Relaxed structures from a DFT study of an O vacancy near the interface of amorphous Al2O3 on ZnO(11-20)

They can include metastable forms and reference structures, such as a clean host or a free molecule. Learned potentials proposed many of the starting structures, and made any amorphous part.

A periodic cell (Al50O138Zn64, charge +2), relaxed in r2SCAN:
252
Lattice="11.2082 0 0 0 10.4233 0 0 0 24.4161" pbc="T T T"
Zn 7.505 2.744 0.203
O 7.618 4.829 0.374
O 3.909 7.214 0.519
O 7.567 10.134 0.521
O 9.81 1.79 0.59
Zn 3.793 5.213 0.595
Zn 9.578 10.281 0.615
Zn 1.854 2.654 0.738
O 1.846 4.655 0.745
O 3.775 2.12 0.799
Zn 1.97 7.961 0.782
Zn 7.634 8.049 0.794
O 1.983 9.86 0.791
Zn 3.727 0.116 0.918
O 9.469 7.379 0.862
Zn 9.346 5.363 1.062
O 6.783 2.194 2.084
Zn 6.691 5.277 2.075
O 4.796 4.7 2.207
Zn 4.844 7.864 2.234
Zn 6.755 0.211 2.251
Zn 10.396 2.567 2.28
Zn 4.9 2.729 2.332
O 6.705 7.257 2.31
O 4.911 9.861 2.294
Zn 1.052 0.031 2.355
O 1.086 2.018 2.372
O 10.423 4.567 2.422
O 1.127 7.222 2.443
O 10.399 9.833 2.359
Zn 1.063 5.271 2.475
Zn 10.496 7.886 2.47
Zn 7.646 2.685 3.807
O 7.599 4.662 3.795
O 7.625 9.849 3.846
Zn 3.947 0.017 3.935
O 3.971 2.007 3.902
O 9.497 2.013 3.935
Zn 3.945 5.264 3.905
O 3.95 7.243 3.887
Zn 7.634 7.854 3.935
Zn 9.495 0.034 3.976
Zn 2.087 2.61 3.954
O 2.089 4.591 3.982
Zn 9.475 5.22 4.046
O 9.499 7.198 4.021
Zn 2.083 7.871 4.021
O 2.073 9.842 3.966
Zn 6.747 0.012 5.511
O 6.767 2 5.467
Zn 4.893 2.618 5.529
Zn 10.475 2.595 5.545
O 4.874 4.598 5.519
Zn 6.745 5.219 5.489
Zn 4.875 7.818 5.538
O 4.884 9.796 5.539
Zn 1.126 -0.001 5.578
O 1.138 1.979 5.564
O 10.473 4.576 5.611
Zn 1.139 5.205 5.596
O 1.136 7.184 5.617
O 6.743 7.197 5.574
Zn 10.471 7.809 5.619
O 10.464 9.792 5.568
O 3.973 1.956 7.146
Zn 7.704 2.578 7.099
O 7.683 4.561 7.121
O 7.683 9.764 7.125
O 9.569 1.947 7.191
Zn 2.098 2.578 7.167
O 2.096 4.557 7.196
Zn 3.966 5.185 7.162
O 3.961 7.165 7.176
O 9.552 7.15 7.245
Zn 2.087 7.789 7.226
Zn 7.684 7.782 7.193
O 2.082 9.767 7.18
Zn 3.948 10.395 7.154
Zn 9.551 10.388 7.203
Zn 9.558 5.17 7.252
Zn 4.946 2.56 8.735
O 1.184 1.931 8.8
O 6.812 1.919 8.759
Zn 10.52 2.54 8.799
O 4.921 4.54 8.789
Zn 1.156 5.154 8.808
Zn 6.798 5.154 8.77
Zn 4.911 7.763 8.787
O 4.897 9.741 8.765
O 10.491 9.73 8.823
Zn 1.149 10.373 8.793
Zn 6.764 10.358 8.75
O 10.495 4.52 8.883
O 1.162 7.133 8.862
O 6.785 7.135 8.864
Zn 10.497 7.746 8.853
Zn 7.775 2.499 10.342
O 4.045 1.919 10.365
Zn 2.178 2.564 10.365
O 7.746 4.478 10.378
O 2.105 4.551 10.421
Zn 3.987 5.13 10.395
O 4.013 7.11 10.436
Zn 2.137 7.728 10.443
O 2.083 9.694 10.383
O 7.713 9.705 10.359
Zn 3.935 10.354 10.354
O 9.644 1.877 10.473
O 9.594 7.072 10.498
Zn 7.738 7.726 10.463
Zn 9.594 10.302 10.46
Zn 9.623 5.081 10.56
O 1.351 1.798 11.999
Zn 10.695 2.449 12.028
Zn 4.906 2.491 12.021
O 4.941 9.714 11.965
Zn 6.818 10.231 12.022
O 6.839 1.88 12.072
O 4.996 4.514 12.098
Zn 6.914 5.029 12.055
Zn 1.222 5.102 12.144
Zn 10.514 7.633 12.141
Zn 4.911 7.707 12.078
O 10.493 9.652 12.141
Zn 1.202 10.249 12.073
O 10.578 4.418 12.248
O 1.226 7.134 12.219
O 6.784 6.996 12.264
O 2.529 4.124 13.194
O 8.075 9.152 13.151
O 2.613 9.429 13.235
O 9.263 1.529 13.437
O 3.761 1.618 13.379
O 8.13 4.224 13.375
O 3.709 6.807 13.422
Al 7.77 2.526 13.461
Al 3.976 5.049 13.495
O 9.451 6.658 13.497
Al 4.127 10.316 13.511
Al 2.191 2.421 13.565
Al 7.881 7.461 13.605
Al 2.213 7.771 13.588
Al 9.464 10.102 13.666
Al 9.841 4.907 13.915
O 0.567 2.476 14.274
O 5.455 10.045 14.568
O 10.921 10.382 14.626
O 0.394 5.321 14.709
Al 10.331 1.728 14.932
O 6.766 2.112 14.864
O 4.728 4.503 14.969
O 1.287 8.051 15.126
O 9.853 3.563 15.341
O 7.571 7.077 15.317
Al 6.756 0.353 15.4
O 8.481 10.319 15.405
Al 0.683 3.759 15.533
Al 5.862 3.356 15.741
O 2.269 0.348 15.774
O 2.368 3.079 15.798
Al 0.895 9.737 15.765
O 2.674 5.906 15.987
Al 0.867 6.54 15.982
O 6.902 4.663 16.325
Al 6.282 6.338 16.419
O 5.252 7.83 16.38
Al 3.47 4.285 16.506
O 10.29 6.476 16.626
O 10.183 1.468 16.661
Al 8.746 7.218 16.653
Al 3.067 1.521 16.825
O 4.603 2.746 16.844
Al 3.788 6.931 16.879
Al 9.351 10.309 17.049
O 6.379 0.265 17.11
O 10.985 9.465 17.225
Al 9.819 3.071 17.324
O 0.324 3.906 17.283
O 4.764 5.544 17.464
Al 5.081 9.31 17.546
O 7.945 2.757 17.586
O 8.542 8.699 17.559
O 3.919 0.157 17.825
O 1.192 6.81 17.803
O 7.435 6.52 17.873
Al 7.556 4.496 17.976
O 3.641 8.026 18.193
Al 7.183 1.327 18.301
Al 10.91 5.848 18.298
O 2.042 1.593 18.375
O 2.87 4.161 18.373
O 9.333 4.652 18.39
O 8.694 0.518 18.677
Al 1.238 3.142 18.836
Al 7.514 8.096 18.882
Al 11.002 8.929 18.941
Al 4.526 4.511 18.971
Al 2.193 7.617 19.017
Al 2.745 0.136 19.144
O 6.046 9.076 19.084
O 10.693 2.456 19.201
O 6.277 4.114 19.189
O 10.285 7.287 19.281
O 1.54 9.226 19.286
O 0.406 4.794 19.65
O 6.287 1.484 19.895
Al 9.933 3.955 20.013
Al 9.669 1.217 20.089
O 10.37 9.932 20.252
O 8.604 2.724 20.363
O 2.144 6.699 20.439
Al 5.663 10.277 20.398
O 7.909 7.67 20.509
Al 6.936 3.125 20.591
O 4.046 4.766 20.65
O 3.866 10.313 20.589
O 1.794 3.053 20.662
Al 2.114 4.872 20.664
Al 9.54 6.952 20.931
O 9.373 5.185 21.14
O 6.735 4.374 21.83
O 10.989 7.65 21.802
O 6.571 9.68 21.794
O 10.209 1.253 21.93
O 1.393 0.227 21.968
Al 5.137 5.104 22.032
Al 10.911 9.987 21.982
Al 1.665 2.046 22.077
O 5.366 6.859 22.144
Al 1.557 7.148 22.129
Al 6.992 7.818 22.125
O 1.749 5.321 22.345
Al 3.121 10.158 22.294
O 2.884 8.317 22.52
O 3.301 1.638 22.627
O 8.525 6.934 22.734
Al 8.528 4.952 22.815
O 8.723 3.218 23.094
Al 10.154 2.312 23.361
O 0.704 2.866 23.392
O 4.497 4.218 23.441
Al 4.514 7.966 23.407
O 10.223 9.31 23.476
O 4.48 9.858 23.54
O 6.089 1.628 23.568
Al 4.518 2.442 23.618
Al 10.256 7.461 23.607
Al 6.322 10.221 23.561
O 10.249 5.32 23.695
Al 0.8 5.101 23.782
O 6.343 8.29 23.796
O 0.858 7.013 23.931

A periodic cell (Al50O138Zn64, charge +2), relaxed in r2SCAN:
252
Lattice="11.2082 0 0 0 10.4233 0 0 0 24.4161" pbc="T T T"
Zn 7.51 2.647 0.271
O 3.909 7.124 0.539
O 9.626 1.682 0.629
Zn 3.803 5.124 0.649
O 7.548 10.013 0.604
Zn 9.535 10.151 0.594
O 7.529 4.564 0.708
Zn 1.844 2.578 0.81
O 1.85 4.586 0.79
Zn 1.971 7.892 0.778
O 1.971 9.792 0.776
Zn 3.722 0.029 0.937
O 3.757 2.034 0.874
O 9.454 7.23 0.878
Zn 7.629 7.904 0.852
Zn 9.28 5.204 0.96
O 6.707 2.058 2.196
Zn 10.332 2.502 2.25
Zn 6.622 5.185 2.248
Zn 6.717 0.107 2.299
O 4.72 4.626 2.309
Zn 4.815 7.783 2.252
O 10.383 9.737 2.337
O 4.871 9.769 2.333
Zn 1.022 10.384 2.327
O 1.017 1.942 2.414
Zn 4.872 2.664 2.393
O 10.403 4.494 2.384
O 1.121 7.155 2.441
O 6.664 7.176 2.379
Zn 10.48 7.788 2.435
Zn 1.023 5.206 2.49
Zn 7.605 2.621 3.835
O 9.457 1.954 3.926
O 7.579 4.589 3.921
O 3.911 7.199 3.92
O 7.613 9.784 3.899
Zn 3.913 10.403 3.938
Zn 9.473 10.407 3.919
O 3.906 1.961 3.961
Zn 2.035 2.568 3.96
O 2.032 4.542 4.017
Zn 3.874 5.227 3.961
Zn 9.447 5.166 3.979
O 9.477 7.141 4.007
Zn 2.054 7.837 4.005
Zn 7.619 7.803 3.959
O 2.043 9.8 3.951
O 6.715 1.974 5.512
Zn 4.855 2.609 5.544
Zn 10.441 2.585 5.486
Zn 6.69 5.212 5.527
Zn 4.848 7.813 5.531
O 4.864 9.783 5.544
O 10.451 9.769 5.527
Zn 1.1 10.413 5.537
Zn 6.721 10.422 5.52
O 1.093 1.961 5.589
O 4.826 4.584 5.572
O 10.443 4.557 5.574
Zn 1.093 5.196 5.602
O 1.108 7.17 5.616
O 6.705 7.184 5.604
Zn 10.451 7.796 5.562
Zn 3.933 0.004 7.127
O 9.527 1.96 7.141
Zn 2.071 2.606 7.141
Zn 7.666 2.598 7.096
O 7.649 4.573 7.145
O 2.075 9.784 7.141
O 7.676 9.791 7.149
Zn 9.533 10.414 7.114
O 3.932 1.98 7.183
O 2.055 4.576 7.215
Zn 3.913 5.215 7.181
Zn 9.511 5.194 7.161
O 3.932 7.188 7.186
O 9.52 7.167 7.2
Zn 2.069 7.816 7.184
Zn 7.665 7.82 7.173
Zn 1.153 0.01 8.722
Zn 4.92 2.634 8.732
Zn 10.499 2.61 8.68
Zn 6.713 5.234 8.713
Zn 10.498 7.795 8.743
O 4.912 9.798 8.726
O 10.506 9.768 8.736
Zn 6.763 0.001 8.753
O 1.152 1.985 8.804
O 6.77 1.974 8.766
O 4.856 4.604 8.822
O 10.478 4.576 8.791
Zn 1.137 5.204 8.815
O 1.149 7.18 8.848
Zn 4.899 7.83 8.755
O 6.766 7.207 8.854
Zn 4.005 0.051 10.3
O 9.569 1.958 10.338
Zn 7.696 2.619 10.336
Zn 2.199 2.651 10.299
O 7.65 4.593 10.319
Zn 2.202 7.808 10.349
O 2.162 9.772 10.274
Zn 9.56 10.414 10.275
O 4.049 2.033 10.404
Zn 9.516 5.169 10.368
O 4.05 7.186 10.429
O 9.552 7.162 10.412
Zn 7.699 7.846 10.422
O 7.71 9.811 10.404
O 2.075 4.617 10.454
Zn 3.961 5.21 10.454
Zn 10.678 2.577 11.771
Zn 10.614 7.767 11.86
O 4.98 9.802 11.881
O 10.651 9.772 11.935
Zn 1.374 10.341 11.945
O 1.29 1.89 11.96
O 10.522 4.516 11.997
Zn 6.77 5.208 11.959
O 6.838 2.006 12.083
Zn 4.914 2.657 12.078
O 1.271 7.242 12.128
Zn 4.929 7.805 12.071
Zn 6.831 10.383 12.095
O 4.907 4.664 12.161
Zn 1.22 5.187 12.163
O 6.866 7.201 12.279
O 8.05 4.377 13.131
O 8.257 9.423 13.23
O 2.694 9.52 13.171
O 3.731 1.667 13.322
O 9.364 1.701 13.302
O 2.513 4.209 13.321
Al 9.73 10.344 13.336
Al 2.164 2.469 13.446
O 3.754 6.904 13.408
Al 4.213 10.396 13.45
Al 7.81 2.661 13.451
O 9.557 6.901 13.524
Al 2.272 7.871 13.505
Al 9.741 4.929 13.591
Al 7.914 7.734 13.614
Al 3.968 5.14 13.738
O 0.284 5.483 14.245
O 0.706 2.846 14.358
O 5.648 10.064 14.358
O 10.923 0.244 14.58
Al 10.453 2.054 14.796
Al 10.961 7.022 14.839
O 1.06 8.219 14.812
O 6.986 2.004 14.866
O 4.91 4.149 14.866
O 9.545 3.743 14.954
Al 1.313 4.372 15.346
O 7.503 7.563 15.34
Al 6.823 0.263 15.448
O 2.851 5.564 15.578
O 2.29 0.412 15.735
Al 0.881 9.877 15.69
O 8.545 10.093 15.833
Al 6.146 3.191 15.953
O 2.332 3.125 16.204
O 6.878 4.875 16.236
O 10.092 7.275 16.244
Al 3.785 4.082 16.312
Al 6.388 6.576 16.398
O 4.977 7.663 16.36
Al 8.759 8.338 16.411
O 10.123 1.982 16.541
Al 9.855 3.745 16.712
O 0.139 4.702 16.72
O 4.64 2.541 16.82
Al 3.06 1.49 16.927
Al 3.493 6.686 17.014
O 6.273 0.052 17.099
Al 9.543 0.445 17.168
O 11.014 9.818 17.197
O 7.205 2.75 17.383
O 4.473 5.255 17.536
O 1.762 6.746 17.691
Al 4.978 9.088 17.69
O 3.828 10.402 17.845
Al 7.333 4.586 17.96
O 7.108 6.571 18.038
Al 0.3 5.84 18.109
O 8.807 8.717 18.1
O 9.106 4.427 18.161
Al 6.956 1.253 18.271
O 2.107 1.533 18.537
O 3.855 7.826 18.457
O 8.642 0.802 18.625
Al 10.854 8.937 18.806
O 2.754 4.08 19.037
Al 7.508 7.997 19.028
Al 4.462 4.473 19.15
O 10.674 7.148 19.09
Al 2.733 0.025 19.217
Al 2.301 7.609 19.16
O 6.095 9.066 19.187
O 1.486 9.156 19.249
Al 1.303 2.949 19.256
O 6.216 4.139 19.291
O 10.826 2.279 19.424
O 0.339 4.592 19.354
Al 9.909 3.857 19.745
O 6.229 1.435 19.955
Al 9.632 1.196 20.175
O 10.285 9.863 20.223
O 8.593 2.722 20.346
O 2.1 6.552 20.481
Al 5.671 10.209 20.5
Al 6.928 3.09 20.58
O 8.109 7.585 20.598
Al 9.784 6.855 20.658
O 3.858 10.214 20.66
Al 2.361 4.729 20.8
O 4.195 4.695 20.893
O 9.484 5.138 20.941
O 1.698 3.006 21.008
O 11.001 7.573 21.763
O 6.872 4.334 21.86
O 6.62 9.588 21.86
O 1.347 0.073 22.032
O 10.108 1.096 22.014
Al 10.839 9.837 21.968
Al 5.296 5.031 22.206
O 5.444 6.786 22.198
Al 1.572 7.053 22.157
Al 7.087 7.704 22.197
Al 1.607 1.865 22.283
O 1.848 5.252 22.445
Al 3.106 10.038 22.358
O 2.913 8.202 22.537
Al 8.646 4.869 22.553
O 3.277 1.495 22.75
O 8.457 6.703 22.865
O 8.769 3.224 23.136
Al 10.097 2.191 23.417
Al 4.554 7.87 23.434
O 10.119 9.149 23.453
O 6.1 1.516 23.641
O 0.65 2.637 23.578
O 4.614 4.106 23.567
O 10.296 5.251 23.63
Al 10.182 7.302 23.585
O 4.493 9.745 23.582
Al 6.341 10.109 23.626
Al 4.528 2.329 23.699
Al 0.834 5.091 23.837
O 0.834 6.971 23.935
O 6.369 8.198 23.855

A periodic cell (Al50O138Zn64), relaxed in r2SCAN:
252
Lattice="11.2082 0 0 0 10.4233 0 0 0 24.4161" pbc="T T T"
Zn 7.543 2.721 0.264
O 3.921 7.187 0.514
O 9.66 1.771 0.562
O 7.551 4.667 0.609
Zn 3.81 5.193 0.638
O 7.561 10.097 0.587
Zn 9.553 10.234 0.592
O 1.856 4.645 0.746
O 1.98 9.85 0.733
Zn 1.872 2.656 0.801
O 9.464 7.319 0.839
Zn 1.977 7.94 0.782
O 3.784 2.104 0.851
Zn 7.633 7.995 0.86
Zn 3.72 0.1 0.971
Zn 9.296 5.299 0.972
O 6.737 2.121 2.141
Zn 10.346 2.538 2.247
Zn 6.649 5.22 2.211
Zn 6.729 0.166 2.314
O 4.74 4.669 2.27
O 6.679 7.214 2.348
Zn 4.826 7.821 2.273
O 4.886 9.812 2.32
O 10.385 9.791 2.317
Zn 1.037 10.412 2.325
O 1.032 1.975 2.362
Zn 4.893 2.708 2.405
O 10.407 4.535 2.352
O 1.121 7.2 2.416
Zn 10.478 7.84 2.449
Zn 1.03 5.249 2.479
Zn 7.616 2.633 3.839
O 3.91 1.965 3.923
O 9.469 1.963 3.896
O 7.583 4.605 3.873
O 3.908 7.206 3.899
O 2.035 9.807 3.937
O 7.616 9.791 3.874
Zn 2.032 2.57 3.962
O 2.032 4.549 3.982
Zn 3.881 5.232 3.954
Zn 9.457 5.171 3.996
O 9.484 7.15 3.989
Zn 2.047 7.838 4.027
Zn 7.618 7.807 3.974
Zn 3.911 10.405 3.96
Zn 9.481 10.411 3.951
O 6.712 1.946 5.47
Zn 4.847 2.576 5.55
Zn 10.43 2.551 5.513
O 4.825 4.554 5.543
Zn 6.695 5.178 5.526
O 10.435 9.742 5.542
O 4.852 9.753 5.542
Zn 6.717 10.389 5.529
O 1.09 1.932 5.56
O 10.437 4.529 5.568
Zn 1.095 5.162 5.611
O 1.099 7.139 5.604
O 6.701 7.154 5.586
Zn 4.837 7.778 5.555
Zn 10.435 7.764 5.602
Zn 1.091 10.379 5.566
O 9.517 1.896 7.143
Zn 7.653 2.534 7.094
O 7.644 4.512 7.13
O 7.654 9.724 7.136
Zn 3.906 10.359 7.149
O 3.913 1.915 7.153
Zn 2.046 2.541 7.16
O 2.043 4.516 7.215
Zn 9.514 5.13 7.198
Zn 3.908 5.151 7.178
O 3.912 7.128 7.182
O 9.511 7.107 7.222
Zn 2.041 7.748 7.218
Zn 7.646 7.749 7.199
O 2.04 9.725 7.168
Zn 9.521 10.341 7.18
O 6.741 1.883 8.739
Zn 4.887 2.539 8.73
Zn 10.471 2.513 8.724
Zn 6.716 5.138 8.729
O 1.131 1.897 8.803
O 4.848 4.515 8.811
O 10.463 4.489 8.826
Zn 1.125 5.118 8.837
Zn 4.867 7.738 8.781
Zn 10.458 7.709 8.814
O 4.86 9.711 8.753
O 10.454 9.687 8.816
Zn 1.107 10.34 8.774
Zn 6.726 10.328 8.751
O 1.123 7.097 8.868
O 6.738 7.113 8.866
Zn 2.142 2.543 10.329
Zn 7.693 2.502 10.301
O 7.654 4.478 10.339
Zn 3.911 10.353 10.321
O 3.999 1.916 10.386
O 9.557 1.854 10.384
Zn 3.933 5.123 10.419
Zn 9.528 5.068 10.431
Zn 2.134 7.725 10.401
O 2.053 9.691 10.383
O 7.665 9.695 10.386
Zn 9.537 10.295 10.42
O 2.052 4.52 10.498
O 3.996 7.098 10.459
O 9.53 7.058 10.503
Zn 7.673 7.729 10.452
Zn 10.622 2.449 11.861
O 4.897 9.706 11.925
O 1.267 1.821 12.02
Zn 4.89 2.503 12.024
Zn 6.785 5.086 11.966
Zn 10.537 7.74 11.969
Zn 6.774 10.249 12.043
O 6.812 1.888 12.051
O 10.492 4.412 12.103
O 4.896 4.523 12.14
Zn 4.902 7.705 12.085
Zn 1.208 10.252 12.057
Zn 1.175 5.102 12.175
O 1.202 7.147 12.202
O 10.488 9.704 12.159
O 6.806 7.038 12.35
O 8.034 4.277 13.229
O 8.1 9.251 13.212
O 2.603 9.438 13.272
O 3.706 1.604 13.355
O 9.304 1.624 13.396
Al 7.749 2.556 13.419
O 2.475 4.167 13.443
O 3.701 6.801 13.447
Al 2.14 2.399 13.504
Al 4.135 10.313 13.484
Al 4.007 5.045 13.638
Al 2.212 7.769 13.554
Al 9.73 4.803 13.712
O 9.53 6.822 13.726
Al 7.837 7.587 13.697
Al 9.504 10.222 13.679
O 0.668 2.753 14.41
O 0.264 5.385 14.352
O 5.538 10.005 14.431
O 10.997 0.178 14.595
O 6.811 2.016 14.805
Al 10.424 1.935 14.867
O 4.93 4.274 14.936
O 1.009 8.105 14.921
Al 10.929 6.898 14.966
O 9.574 3.661 15.116
Al 1.352 4.276 15.332
Al 6.807 0.259 15.357
O 7.47 7.265 15.403
O 8.578 10.344 15.454
Al 0.928 9.824 15.698
O 2.371 0.303 15.821
O 2.759 5.555 15.768
Al 6.131 3.19 15.948
O 2.486 3.023 16.027
O 4.913 7.72 16.325
Al 3.785 4.158 16.36
O 6.896 4.804 16.399
Al 6.151 6.429 16.522
O 10.195 6.724 16.535
O 10.163 1.775 16.627
Al 10.046 3.53 16.824
Al 8.603 7.392 16.781
Al 3.115 1.507 16.902
O 0.353 4.441 16.876
O 6.341 0 17.037
O 4.688 2.685 16.97
Al 3.421 6.773 17.001
Al 9.431 0.12 17.07
O 11.076 9.695 17.187
O 7.27 2.578 17.328
O 4.632 5.445 17.503
Al 5.005 9.151 17.622
O 1.719 6.899 17.733
O 8.738 8.848 17.741
O 3.942 0.1 17.903
Al 7.468 4.218 17.945
O 7.277 6.839 17.925
Al 0.214 5.942 17.991
O 9.203 4.405 18.14
Al 6.98 1.144 18.28
O 2.147 1.625 18.499
O 3.905 7.903 18.453
O 8.663 0.718 18.631
Al 11.092 9.029 18.848
O 2.815 4.213 18.859
Al 7.573 8.293 18.977
Al 1.346 3.092 19.131
Al 4.542 4.525 19.075
O 10.629 7.294 19.09
Al 2.819 0.168 19.244
Al 2.378 7.699 19.183
O 6.11 9.232 19.186
O 6.29 4.145 19.253
O 1.619 9.268 19.313
O 10.874 2.422 19.369
O 0.396 4.78 19.401
Al 9.981 3.977 19.775
O 6.272 1.497 19.967
Al 9.688 1.276 20.075
O 10.385 9.956 20.178
O 8.631 2.801 20.262
O 2.175 6.669 20.5
O 8.14 7.786 20.532
Al 5.673 10.316 20.538
Al 6.975 3.131 20.606
Al 2.355 4.85 20.709
Al 9.774 6.98 20.669
O 3.884 10.334 20.705
O 4.215 4.777 20.8
O 1.797 3.094 20.884
O 9.46 5.251 20.917
O 11.034 7.666 21.747
O 6.869 4.426 21.824
O 10.125 1.195 21.941
O 6.641 9.68 21.865
Al 10.871 9.948 21.95
O 1.364 0.207 22.023
Al 1.645 2.011 22.215
Al 5.286 5.121 22.15
O 5.45 6.882 22.155
Al 1.59 7.124 22.169
Al 7.093 7.819 22.168
O 1.829 5.304 22.382
Al 3.103 10.142 22.398
O 2.915 8.302 22.542
Al 8.646 4.968 22.56
O 3.286 1.609 22.739
O 8.489 6.827 22.776
O 8.761 3.288 23.044
Al 10.106 2.285 23.351
Al 4.565 7.956 23.431
O 10.152 9.25 23.426
O 0.652 2.818 23.476
O 4.607 4.197 23.51
O 6.119 1.605 23.589
O 10.278 5.329 23.595
Al 10.214 7.396 23.568
O 4.509 9.837 23.583
Al 6.35 10.197 23.632
Al 4.551 2.421 23.687
Al 0.821 5.088 23.778
O 6.381 8.273 23.835
O 0.848 7.01 23.912
